DFT results

near-interface regular oxygen atom, a-SiO$_{2}$ on a-InGaZnO$_{4}$, model no. 2, 0.5 Å into the amorphous SiO2 from interface 2, total charge +1, reaction: O-H → H on another O, sought towards the channel's middle | r²SCAN (remark: one path at one site in one model; not checked against measurements) | reverse barrier: 0.10 eV